Formula  Symmetry  System  Functional  Remark  Isotropic hyperfine parameter a for ⁴⁷Ti [MHz]  A_dip(⁴⁷Ti) (A∥ = A_iso + 2A_dip) [MHz]
rutile TiO2  P42/mnm  Co on Ti's site, charge +2, spin 3/2, about Cs symmetry, nucleus: Ti with 6 O at 1.82 to 2.17 Å, 2.17 Å from the atom with the most spin  HSE06  hardly checked against measurements for such a metal; a lower, rearranged state exists  1.94  -0.07